DFT results

formula  symmetry  case  theory  remark  result
Sc₄GeBiTe₂  P2/m, no. 10  -  BEEF-vdW  -  ΔEf -0.92 eV per atom
ordered Hf₀.₂₅Zr₀.₅Ti₀.₂₅O₂(100) slab  Imm2, no. 44  10.1 Å film  r2SCAN  doubtful: a label or description may not fit the structure that was computed  calculated lowest direct band-gap energy E_dir 2.153 eV